When the (10-1) face of monoclinic Sc3PbTe6 (space group C2/m) is calculated with r²SCAN, the specific surface energy is 0.22 J/m2.
When the (100) face of monoclinic NbS2 (niobium(IV) sulfide) (space group C2/m) is calculated with r²SCAN+rVV10, the specific surface energy is 0.20 J/m2.
When the (101) face of monoclinic CsV3O8 (caesium trivanadate) (space group P2_1/m) is calculated with r²SCAN+U, the specific surface energy is 0.31 J/m2.
When the (107) face of tetragonal Ga2Te3 (gallium sesquitelluride) (space group I-42d) is calculated with r²SCAN+rVV10, the specific surface energy is 0.49 J/m2.